DFT results

We ran PET-OMat-S (machine-learned potential) on Co2PCl [P3m1] and found that its compression modulus is 81 GPa.
We ran PBEsol on TaSbSe5 [#63] and found that its density is 3.681 g/cm³, its ⟨dNN⟩ is 2.526 angstrom, its lattice parameter along the a axis is 8.351 angstrom, its length of lattice vector b is 15.88 angstrom, its cell parameter along the c axis is 9.492 angstrom and its ⟨d⟩ from the Se site to its 2 NNs is 2.671 angstrom.
When a 2D form of Sb3GaSe4Te2 (+3% biaxial strain in its plane) is calculated with PBE0@PBE, the calculated Eg (direct) is 1.421 eV.
We ran SevenNet-l3i5+D3(BJ) (machine-learned potential) on defect chalcopyrite CdGa2Se4 [I-4] (+2% biaxial strain in the (110) plane, other dimensions held) and found that its strain energy Es is 5.402 meV per atom and its average in-plane stress (σxx + σyy)/2 (tensile > 0) is 1.623 GPa.
We ran PBE+U on Pb2MnSn2O8 [#11] and found that its heat of formation is -1.62 eV/atom.
When TiMoN2 [#164] is calculated with SevenNet-l3i5 (machine-learned potential), the V/N is 10.1 Å³ per atom.
When Zr3GeO8 [#10] is calculated with PBE, the compression modulus is 196 GPa.
We ran PET-OMat-S (machine-learned potential) on RhCuAl2 [#123] and found that its elastic constant C44 is 97.99 GPa, its Voigt-Reuss-Hill Poisson ratio ν_VRH is 0.336, its isotropic aggregate VP is 5.672 km s⁻¹, its polycrystalline shear wave velocity is 2.820 km s⁻¹ and its ΘD (elastic) is 396.3 K.
When a 2D form of MnPTe3 is calculated with PBE, the net spin moment is 0.84 μ_B/atom.
When RuRh2Ni [#156] (on the lattice of RuCo2Ni) is calculated with PBE, the mean density of states in a window of roughly ±0.2 eV centred on EF is 1.167 states/eV per atom and the ⟨vF⟩ is 3.702 10⁵ m/s.
We ran PBE on CaPbHf2O6 [P4/mmm] and found that its hole effective mass (harmonic mean over directions) is 0.513 m0.
We ran PBE on Tl2AgTiF6 [Fm-3m] and found that its mean density of states in a window of roughly ±0.2 eV centred on EF is 0.654 states/eV per atom.
When V3CdN [#221] is calculated with r²SCAN (remark: doubtful), the V/N is 13.2 Å³ per atom.
We ran PBEsol on ordered In0.5Ga0.5N [#156] (remark: doubtful: the gap is so narrow that the bands may be inverted) and found that its hole effective mass (harmonic mean over directions) is 0.131 m0.
When Zr2CN [#123] (P4/mmm order with 67% unlike pairs) is calculated with PBE, the V/N is 12.6 Å³ per atom.
We ran revPBE on Li3BiAs2Cl2 [#42] (at 3 GPa) (remark: doubtful) and found that its mean density of states in a window of roughly ±0.2 eV centred on EF is 0.241 states/eV per atom.